DFT results

* Si₆C₅Ge (space group C222, No. 21), neutral Ge on the Si site (Ge(Si)) (3-fold site), 72-atom cell, from the pure elements: PBEsol (remark: doubtful: the cell isn't fully relaxed) E_f 0.92 eV
* Cd₈S₃Se₅ (space group P3m1, No. 156), Sb-on-Se substitution (Sb(Se)) (site 2 of 5), 1 in 15: OFR2 (remark: doubtful: the moment doesn't fit the electron count, so bands are partly filled on this k-mesh) net μ_spin per cell 0.556 μ_B, highest spin magnetic moment among all atomic sites 0.126 μ_B
* ZrTiPdIn (space group P4mm, No. 99): PBEsol wavenumber of the lowest-lying optical phonon at the Brillouin zone centre (negative if imaginary) 94.05 cm⁻¹
* Y₅RuCu₄ (space group P4/mmm, No. 123): PBEsol atomic volume 19.9 Å³/atom